Simulation summary

ωB97M-V/SMD//B3LYP-D4 with no outer waters gives [Ti(C2O4)3]2- in aqueous media (distorted octahedral, singlet, ligand bound by 6 carboxyl O; ligand, in any protonation state: oxalate) an intrinsic atomic orbital (IAO) charge of the Ti atom of 1.56 e and a mean intrinsic atomic orbital charge per oxalate ligand of -1.19 e.